First-principles data

At the r2SCAN+rVV10 level, the band of the Si-O stretch of OH bonded to Si (mixed with the bend of OH bonded to Si; motion of the slab's own bonds; 5 modes per cell) at the reacting site before the step O-H* + Hf(NEt2)4 → O-Hf(NEt2)3* + HNEt2 on alpha-cristobalite SiO$_2$ (101) surface carrying 4.9 × 10¹⁴ single silanols/cm² (computational cell 1.6 nm² in area) shows a bond length averaged over the stretching bonds of 1.630 Å, a Cartesian harmonic force constant k coupling the two atoms along their bond of 26.4 eV/Å² and a contrib. of named motion to band of 51 %.